Simulation summary

La2GaSi in P21/m by r²SCAN -> avg. Bader charge (La) 1.25 e, avg. Bader charge (Ga) -1.06 e, avg. Bader charge (Si) -1.43 e
ordered Cs0.5Na0.5InI4 in No. 147 by r2SCAN+rVV10 -> energy above the hull (EAH) 2 meV per atom, cohesive energy of the solid 2.55 eV atom⁻¹, D_calc 4.46 g/cc, DFT+SOC formation energy -0.966 eV atom⁻¹
SrBr2·6H2O in No. 150 by r2SCAN+rVV10 -> electron density-of-states effective mass 0.42 mₑ, NC (300 K) 6.9e+18 cm^-3, energy difference between the first and second conduction bands 2.23 eV, effective mass of a hole (m*h) 1.9 mₑ, hole DOS effective mass 5.3 mₑ, effective density of states in the valence band at room temperature 3e+20 cm^-3
Sr3SiCl2 in Immm by r2SCAN+rVV10 -> cell volume per atom 30.6 Å³/atom
WCrP in Pnma by r²SCAN -> cell volume per atom 12.8 Å³/atom
C7H5MnNO5 in No. 14 by r2SCAN+rVV10 -> bulk modulus B0 35 GPa
NaAg(BF4)2 in No. 148 by r²SCAN -> avg. Bader charge (Na) 0.93 e, avg. Bader charge (Ag) 0.87 e, avg. Bader charge (B) 2.52 e, avg. Bader charge (F) -0.85 e
YScIrZn in No. 216 by r²SCAN -> heat of formation -0.68 eV atom⁻¹